Calculated properties

At the PBEsol level, NaBiSn2O6 [P4/mmm, tetragonal] shows a computed band-gap energy of 1.75 eV. According to r²SCAN, half-Heusler LiMgBi [F-43m, cubic] has a computed band-gap energy of 1.12 eV. Experiment gives it a band gap of 0.4 eV (antifluorite type).